Calculated properties

Task: estimate the LAK on r2SCAN geometries result for an In atom (with a share of the trapped electrons; neighbours O at 2.14, 2.16 and 2.19 Å; nearest metal Zn at 2.57 Å; 2.28 Å from the defect) at an O vacancy (charge 0; the missing O was bonded to 1 In, 1 Ga and 2 Zn; nearest metals Zn at 2.1 Å, Ga at 2.2 Å, In at 2.3 Å, Zn at 2.4 Å and Zn at 3.0 Å) in low-density amorphous structure of InGaZnO4 at 4.75 grams per cubic centimetre (remark: such values missed their lab check, which had only other elements; a learned potential made the glass).
Answer: ¹¹⁵In quadrupolar coupling constant C_Q -326 MHz and electric field gradient asymmetry parameter 0.70